Calculated properties

Crystal & Symmetry & Case & Functional & Remark & Result \\
\hline
wurtzite aluminium nitride & No. 186 & B on the Al site complexed with Be on the Al site, energetically preferred configuration in each charge state & DFT-HSE06 & not checked against measurements & ΔE^f (q = 0, hydrostatic, ΔV/V$_0$ = -1.5%) -232 meV; ΔE^f (q = 0, hydrostatic, ΔV/V$_0$ = +1.5%) 220 meV; E$_{form}$(ε$_{biax}$ = -2%) − E$_{form}$(ε$_{biax}$ = 0), (001) plane, q = 0 -453 meV; E$_{form}$(ε$_{biax}$ = +2%) − E$_{form}$(ε$_{biax}$ = 0), (001) plane, q = 0 362 meV; change in defect formation energy at -1% strain under uniaxial stress along [100] for charge state 0, most favorable orientation -106 meV; change in defect formation energy at +1% strain under uniaxial stress along [100] for charge state 0, most favorable orientation 31 meV \\
Sc single atom + V_S(top) + V_S(bottom), nearest pair, in free-standing 1T-PtS$_2$ monolayer & - & - & RPBE on r²SCAN+rVV10 geometries & the same calculation in r2SCAN+rVV10 missed its lab check; the empty opening is metastable & transition-state energy for penetration relative to the free atom -5.09 eV; energy at the top of the pass-through path measured from the adatom state on the pristine monolayer -1.44 eV \\
gallium zinc oxide (amorphous, 5 Ga per 1 Zn) & - & O atom (neighbours Ga at 1.84 Å (which has 4 O), Zn at 2.04 Å (3 O), Zn at 2.06 Å (4 O), Zn at 2.10 Å (5 O); 2.65 Å from the defect) at an O vacancy (charge 0; the missing O was bonded to 1 Ga and 2 Zn; nearest metals Ga at 1.5 Å, Zn at 1.6 Å, Zn at 2.5 Å, Ga at 3.2 Å and Ga at 3.5 Å) & LAK on r²SCAN geometries & such values missed their lab check; a learned potential made the glass & C_Q(¹⁷O) -4.22 MHz; EFG tensor asymmetry 0.09 \\
hydroxylated monoclinic HfO2(-111), with 2.3 terminal OH, 2.3 bridging OH and 2.3 H2O per nm² & - & O atom (bonded to C, and to Hf of the surface) of intact adsorbed HCOOH, coverage 0.76 per nm² & PBEsol ΔSCF on r²SCAN+rVV10 geometries & not checked against measurements; at best metastable, as a reacted form is lower & O 1s BE shift (reference: O attached to C in HCOOH vapor) -1.57 eV \\
the aqueous cleavage of the Ge-Ge bond of Ge(OGeH3)2(GeH3)-GeH3 (a cluster model of germanium under its native oxide) by HF2⁻ & - & 3 further explicit waters, etchant at 1 mol/L, direct path with no adduct & ωB97M-V/SMD//B3LYP-D4 & this method missed its lab check; ωB97M-V's barriers for Ge and SiGe are far above those from measured etch rates & free energy of activation ΔG$_{act}$ (25 °C, max. rise from reactants or any prior minimum) 114.9 kJ mol⁻¹; log10 of the Eyring rate constant per bond (s⁻¹) at 25 °C and 1 M etchant -7.3; log_10 of the per-bond second-order Eyring rate constant (M⁻¹ s⁻¹) at 25 °C in the dilute limit -7.3 \\
clean cubic TaN(100) in a distorted geometry & - & Co atom (bonded to 4 C, and to N and 2 Ta of the surface) of intact adsorbed CoCp2, at a coverage of 0.65/nm² & r²SCAN on r²SCAN+rVV10 geometries & the thin slab distorts; the surface is metastable, as it has a lower form; partly dissociated, with a bond stretched by over 18% & initial-state Bader charge of Co (no core hole) 0.24 e; net Bader charge of the core-ionized cobalt atom, core-hole charge included 0.18 e; number of electrons gained by the adsorbate on core-hole formation from Bader analysis, which overestimates the charge transfer 0.95 \\
Al(CH$_3$)$_2$Cl(ad) → Al(CH$_3$)$_2$(ad) + Cl(ad) on Al/Ir-terminated IrAl(110) precovered with PF$_3$ at 2.9 × 10¹⁴ cm⁻² & - & slab area 1.02 × 10⁻¹⁴ cm² per cell & rev-vdW-DF2 & this method missed its lab check on clean surfaces' barriers; a bond is so stretched that an adsorbate may be little more than its pieces; it may split as it lands; no saddle was found on the path & E$_a$ along the proposed path (from the adsorbed reactant) 0.42 eV \\
bare Pd(100) following chlorine adsorption, 19.8 × 10¹⁴ cm⁻² Cl added & - & removal of one surface atom as PdCl2(g), periodic surface cell, 1.21 nm² in area & rev-vdW-DF2//r²SCAN+rVV10 & not checked against measurements; a rebuilt layer, which a real surface needn't reach; an upper bound; its electronic state is in doubt; r2SCAN+rVV10's magnetism here may be an artefact & E$_{rem}$, lowest value among the sites found, any ligands sourced from the surface 3.35 eV \\
Y$_2$O$_3$(111) (bixbyite, Ia-3, clean surface) & - & etch step Br2(g) → Br (on 1 O) + Br (on 3 Y) (Br2 breaking its Br-Br bond), simulation box with 1.94 nm² in-plane area & r²SCAN+rVV10 & not checked against measurements & energy of reaction (infinitely separated reactants to product) -2.11 eV \\
Zn$_4$SeS$_3$ & No. 215 & Rh on the Zn site, ordered phase of the alloy & DFT-r2SCAN & - & d$_{NN}$(Rh–S) at q = +2 2.28 Å; off-center distance of the Rh dopant, charge state +2 0.13 Å; d$_{NN}$(Rh–S) at q = 0 2.40 Å; off-center distance of the Rh dopant, charge state 0 0.05 Å; d$_{NN}$(Rh–S) at q = -1 2.37 Å; off-center distance of the Rh dopant, charge state -1 0.33 Å \\
amorphous InGaZnO$_4$ with a surface OH density of 6.9 nm⁻² & - & band of the O-H stretch of OH bonded to Ga and Si (one mode per cell) at the reacting site after the step O-SiH2(NHtBu)* + H2O → O-SiH2(OH)* + tBuNH2 (earlier: SiH2(NHtBu)2 binds at O-H and loses NHtBu as tBuNH2), computational cell 1.2 nm² in area & DFT-PBEsol & such values missed their lab check in r2SCAN+rVV10; one small patch, and a learned potential made the glass; the product may have lower forms & harmonic normal-mode frequency 3567 1/cm \\
Zr substituting for one Si atom at a depth of 4.9 Å in Ni/Si-terminated NiSi(111) & - & shortest axis b, longest axis c & rev-vdW-DF2 & - & Zr height above the topmost atoms of the clean surface -4.62 Å; Zr off-centering distance 0.40 Å; r(Zr–nearest Ni) 2.48 Å; r(Zr–nearest Si) 2.81 Å; Zr Bader charge 1.48 e; largest host-lattice atomic displacement u$_{max}$ 0.54 Å \\
rock-salt magnesium monoxide & - & Al on the Mg site complexed with B on the Mg site, charge +1, spin 1/2, about Cs symmetry, nucleus: O with 1 Al at 1.91 Å and 4 Mg at 1.99 to 2.17 Å, 2.76 Å from the atom with the most spin, mean of 2 alike & DD-PBE0 on HSE06 geometries & - & Fermi contact hyperfine coupling a$_{iso}$ of ¹⁷O -41.2 MHz; ¹⁷O dipolar hyperfine coupling T (A∥ = a$_{iso}$ + 2T) -4.50 MHz; spin density integrated over the atom's Voronoi cell 0.041 electrons \\
the aqueous oxidation of the Si-Sb bond of SiH2(OH)-SbH2 (a cluster model of antimony-doped silicon) by H2O2 with F⁻ & - & 3 further explicit waters, etchant at 1 mol/L, its parts already together, multistep oxidation & ωB97M-V/C-PCM//B3LYP-D4 & this method missed its lab check & free energy of TS1 (Si–O formation with H transfer) relative to the isolated reactants at 25 °C 53.3 kJ mol⁻¹; G(first intermediate, adduct) − G(separated reactants) at 25 °C 27.8 kJ mol⁻¹; second-intermediate free energy referenced to the free reactants (bond broken, entering group bonded to the centre, 25 °C) 10.8 kJ mol⁻¹; Gibbs energy of the third transition state relative to the separated reactants (Sb-O forms, O-O breaks and 3 H transfers, 25 °C) 58.3 kJ/mol; G(product complex) − G(separated reactants) at 25 °C -399.0 kJ mol⁻¹ \\
α-Al2O3 & R-3c & Ga on Al's site next to interstitial O, charge +1, C1 symmetry & HSE06 at r²SCAN's lattice & - & bond length r(O–O) in the defect center 1.310 Å \\
a single Ag adatom on monolayer 1T-SnS2 & - & - & rev-vdW-DF2 & the same calculation in r2SCAN+rVV10 missed its lab check on metal adatoms & adsorption energy referenced to the isolated gas-phase atom (negative if bound) -1.704 eV \\
TS1 of aqueous Si-N scission by H$_2$PO$_4$⁻ (silicon nitride modeled as the cluster Si(NH$_2$)$_2$F-N(SiH$_3$)$_2$) & - & 3 further explicit waters, etchant at 1 mol/L, associative path; at this point: Si-O forms and H transfer & ωB97M-V/SMD//B3LYP-D4 & - & Wiberg bond index (WBI) for the Si-N bond to the departing group 0.76; partial charge on the central Si from IAO population analysis 1.81 e; IAO partial charge of the leaving nitrogen atom -1.32 e; Wiberg bond index (WBI) for the incipient Si–O bond 0.17 \\
amorphous indium gallium zinc oxide with an atomic ratio of In:Ga:Zn = 3:1:2 & - & hydroxyl's O at interstitial H (charge -1; with two electrons trapped on metals) & r²SCAN ΔSCF & a learned potential made the glass; most sites may ionize in a larger cell; some sites aren't minima in HSE06; some sites include a lasting rearrangement of the glass; most sites are probably less stable than at charge +1 & 1σ spread of the O 1s core-level binding-energy shift over 28 sites 0.45 eV \\
zinc-blende cadmium(II) telluride & No. 216 & interstitial H atom, overall spin moment 1 μB when the defect charge is 0, 0 μB when it is -1 & DFT-r2SCAN & one charge is never the lowest (negative U); one vibration describes it poorly; from an extrapolated curve; such barriers missed their lab check, and real ones can be far lower & classical hole trapping barrier from configuration-coordinate potential energy curves, defect charge -1 before capture 0.00 eV \\
a single Mn adatom on Pt(111) & - & - & RPBE & the same calculation in r2SCAN+rVV10 missed its lab check on barriers & adatom migration barrier for hopping in the most favorable direction 0.140 eV \\
extra I atom on Al$_3$Sc(111) (Al/Sc termination) at a pre-existing I coverage of 6.0 nm⁻² & - & slab area 1.16 × 10⁻¹⁴ cm² per cell & rev-vdW-DF2 & - & d$_{min}$(I–Al), adsorbate I to surface Al 2.81 Å; d$_{min}$(I–Sc), adsorbate I to surface Sc 2.98 Å \\
the reaction cyclo[CH(SiH3)CHCHCHCH]* → (Cp)* + SiH3* on Si-terminated ZrSi2(021) (axes c < a < b) & - & - & harmonic transition-state theory on optB88-vdW//rev-vdW-DF2 & the same calculation in rev-vdW-DF2 missed its lab check on barriers & log10 k$_f$(200 °C) in s⁻¹ 3.0; log10 k$_f$(300 °C) in s⁻¹ 4.7; log10 k$_f$(400 °C) in s⁻¹ 5.9; 300 °C reverse rate constant per site at unit coverages, log10(k/s⁻¹) -2.0; common logarithm of the reaction probability per molecule striking the surface from the gas at 300 °C -2.0 \\
gas-phase ion-pair formation e⁻ + MnCp(CO)2(N2) → Mn(CO)2(N2)⁺ + Cp⁻ + e⁻ & - & - & PBE0-D3(BJ)//ωB97X-D3(BJ) & not checked against measurements & 0 K thermochemical limit for the reaction 8.73 eV \\
cubic indium monophosphide & No. 216 & Be on the In site complexed with antisite P on the In sublattice, charge 0, Cs symmetry, local vibrational mode: the 13th highest of 13 found about its light atoms, mainly a stretch of P-P, in a phonon gap & DFT-r2SCAN & further local modes may be missing & fractional contribution of the defect's phosphorus atom to the kinetic energy of the mode 0.29; modal kinetic energy fraction (one P at 2.71 Å from the defect P) 0.22; modal kinetic energy fraction (one P at 2.31 Å from the defect P) 0.10; mode kinetic energy fraction on the larger contributor of 2 nearby In atoms 0.06; fractional contribution to the mode's kinetic energy from one P neighbor 2.28 Å from the defect P (top contributor of 2 such neighbors) 0.05; fraction of the mode's kinetic energy on a P atom 2.28 Å from the defect P (smaller fraction of 2 such atoms) 0.03 \\
short-circuited Mo(110)/HfO$_2$(001)/Mo(110) capacitor with a polar Pca2_1 film & - & 8 cation planes thick, bcc Mo strained to fit the film, abrupt single-domain model, polarization counted from cubic fluorite, with 1/2 O removed and 1/2 N added for each outermost cation at its top interface, polarized away from the top interface & RPBE on r²SCAN+rVV10 geometries & not checked against measurements & out-of-plane electric field E$_{film}$ (negative if opposed to the polarization P) 1.5 MV/cm \\
OH-terminated α-cristobalite SiO$_2$(101) with 4.9 single Si-OH groups per nm² & - & band of the bend of CH bonded to two C and Ru (mixed with the C-C stretch of CH bonded to two C and Ru; the 4th highest in wavenumber of 5 such; 2 modes per cell) at the reacting site before the step O-Ru(C5H5)* + H2O + H2O → O-Ru(OH)* + CpH + H2O (earlier: RuCp2 binds at O-H and loses Cp as CpH), computational cell 1.6 nm² in area & r²SCAN+rVV10 & such values missed their lab check in r2SCAN+rVV10 & harmonic band position averaged over modes with intensities as weights 990 1/cm; harmonic wavenumber with deuterium substituted for hydrogen 767 1/cm \\
Y-doped antipolar orthorhombic Pbca HfO$_2$ with 6.25% Y on the cation sites and 1.56% charge-compensating O vacancies on the O sites & - & polar-phase (001) in-plane lattice, ε$_∥$ = -3%, this phase in its lowest-energy epitaxial orientation, single quasirandom Hf$_{30}$Y$_2$O$_{63}$ supercell & HSE06 on r²SCAN+rVV10 geometries & not checked against measurements & computed band gap E$_g$ (counting any defect levels) 5.42 eV \\
single Sb atom adsorbed on Os(0001) & - & - & transition-state theory on RPBE with r²SCAN+rVV10's prefactor & the same calculation in r2SCAN+rVV10 missed its lab check on barriers & per-path rate constant for hopping in the lowest-barrier direction at 25 °C 9e+08 s⁻¹; per-path rate constant for hopping in the lowest-barrier direction at 100 °C 4.2e+09 s⁻¹; per-path rate constant for hopping in the lowest-barrier direction at 250 °C 2.4e+10 s⁻¹; per-path rate constant for hopping in the lowest-barrier direction at 400 °C 6.4e+10 s⁻¹ \\
hafnium(IV) silicate & No. 141 & Co on the Hf site, charge -2, spin 3/2, about Cs symmetry, nucleus: O with 1 Si at 1.61 Å, 1 Hf at 2.16 Å and 1 Co at 2.19 Å, 2.19 Å from the atom with the most spin & DD-PBE0 on HSE06 geometries & - & Fermi contact hyperfine coupling a$_{iso}$ of ¹⁷O -11.2 MHz; ¹⁷O dipolar hyperfine coupling T (A∥ = a$_{iso}$ + 2T) -1.65 MHz; spin density integrated over the atom's Voronoi cell 0.020 electrons \\
single Cr adatom at a densely packed step edge of Ag(100) & - & - & transition-state theory on PBEsol with r²SCAN+rVV10's prefactor & the same calculation in r2SCAN+rVV10 missed its lab check on barriers & per-path rate constant for hopping along the foot of the step at 25 °C 4.9e+06 s⁻¹; per-path rate constant for hopping along the foot of the step at 100 °C 7.2e+07 s⁻¹; per-path rate constant for hopping along the foot of the step at 250 °C 1.6e+09 s⁻¹; per-path rate constant for hopping along the foot of the step at 400 °C 8.6e+09 s⁻¹ \\
all-amorphous HfO$_2$-on-InGaZnO$_4$ stack & - & Ga atom (bonded to 4 O at 1.82 to 1.88 Å; 2.7 Å from the defect's centre; 5.8 Å into the amorphous InGaZnO4 from the other interface) at an O vacancy (charge +2; 6.5 Å into the amorphous InGaZnO4 from the interface) in a stack & PBEsol ΔSCF on HSE06 geometries & atoms' shifts narrowly missed their lab check; one small model of the interface & Ga 2p core-level shift relative to the same atom in the defect-free structure 0.39 eV; Ga 2p chemical shift due to initial-state effects, relative to the same atom in the defect-free system 0.43 eV; final-state contribution to the Ga 2p core-level shift relative to the same atom without the defect -0.04 eV \\
Mo(110) with no preadsorbed species & - & loss peak (mostly the umbrella of CH3 bonded to three Mo) in the infrared difference spectrum (after less before, reacting groups only, field normal to the surface, 20 cm-1 line width) of the step Me* → CH2* + H* (earlier: Me is adsorbed alone), computational cell 1.1 nm² in area & r²SCAN+rVV10 & such values missed their lab check in r2SCAN+rVV10; the product may have lower forms & harmonic normal-mode frequency 1254 1/cm \\